Computed values

Within r2SCAN+U, NiGeO3 [R-3] is found to have a mass per unit volume of 6.18 g/cm³ and an E_hull (compound itself excluded from the hull) of 25 meV atom⁻¹.
InSc2S [R-3m] was studied in r2SCAN meta-GGA, where its mass per unit volume equals 4.71 g/cm³, its E_hull (compound itself excluded from the hull) equals 23 meV atom⁻¹, its energy of cohesion equals 4.67 eV atom⁻¹ and its DOS(EF) equals 0.50 per eV per atom.
Al2Zn3Te6 [P1] was studied in r2SCAN+rVV10, where its mass per unit volume equals 5.18 g/cm³, its E_hull (compound itself excluded from the hull) equals 20 meV atom⁻¹ and its energy of cohesion equals 3.01 eV atom⁻¹.
Ga2RuLa [Cmcm] was studied in r2SCAN meta-GGA, where its mass per unit volume equals 7.90 g/cm³, its E_hull (compound itself excluded from the hull) equals 52 meV atom⁻¹, its energy of cohesion equals 4.57 eV atom⁻¹ and its DOS(EF) equals 0.39 per eV per atom.
Within r2SCAN meta-GGA, Ba3Pd2Zn [Pnma] is found to have a mass per unit volume of 5.84 g/cm³, an E_hull (compound itself excluded from the hull) of 19 meV atom⁻¹, an energy of cohesion of 3.11 eV atom⁻¹ and a DOS(EF) of 0.55 per eV per atom.
Sn3FeGe8Te12 [P1] was studied in r2SCAN+rVV10, where its mass per unit volume equals 6.16 g/cm³, its E_hull (compound itself excluded from the hull) equals 70 meV atom⁻¹, its energy of cohesion equals 3.30 eV atom⁻¹ and its DOS(EF) equals 0.00 per eV per atom.
La2I2Br [R-3m] was studied in r2SCAN+rVV10, where its mass per unit volume equals 5.68 g/cm³, its E_hull (compound itself excluded from the hull) equals 50 meV atom⁻¹, its energy of cohesion equals 4.16 eV atom⁻¹ and its DOS(EF) equals 0.54 per eV per atom.
Within r2SCAN+rVV10, PbSnS2 [Pmc21] is found to have a mass per unit volume of 6.42 g/cm³, an E_hull (compound itself excluded from the hull) of -2 meV atom⁻¹ and an energy of cohesion of 3.78 eV atom⁻¹. As measured, PbSnS2 (teallite, Pnma) has a density of 6.567 g/cm³ (calculated from X-ray cell).